Simulation summary

Crystal; System; Functional; Remark; As 3d initial-state CLS (binding-energy scale, perfect-crystal reference) of one atom at a distance of 1.7 Å from the defect centre [eV]; Initial-state As 3d BE shift vs. the perfect crystal (avg. of 3 atoms, 2.7 Å from defect center) [eV]; Initial-state As 3d BE shift vs. the perfect crystal (avg. of 2 atoms, 4.6 Å from defect center) [eV]; Initial-state As 3d BE shift vs. the perfect crystal (avg. of 3 atoms, 5.0 Å from defect center) [eV]
ZB GaAs; As antisite on the Ga site adjacent to a Te-for-As substitution, charge +1; r2SCAN; "such values missed their lab check; one k-point can split like atoms by about 0.3 eV"; 1.26; 0.59; 0.23; 0.19